Compound & Case & Functional & Remark & Absolute IR intensity A per cell (E-field perpendicular to the surface) [km/mol] \\
\hline
Q³ α-cristobalite SiO$_2$(101) surface (4.9 SiOH nm⁻²) & band of the antisymmetric N-H stretch of NH2 bonded to Hf (one mode per cell) at the reacting site after the step O-HfI3* + NH3 → O-HfI2(NH2)* + HI (earlier: HfI4 binds at O-H and loses I as HI), cell area 1.6 nm² & PBEsol & not checked against measurements; another conformer than in r2SCAN+rVV10; the product may have lower forms & 8.4 \\